| Compound | Space group | System | Theory | Remark | Local magnetic moment on the C atom in charge state -1, within its PAW sphere [Bohr magnetons] |
|---|---|---|---|---|---|
| ordered Ga$_{0.75}$Al$_{0.25}$P | P$\bar{4}$3m | interstitial carbon atom (C$_{i}$), chemically ordered alloy | r²SCAN | the spin is unsure; a lower state may be missing | 0.34 |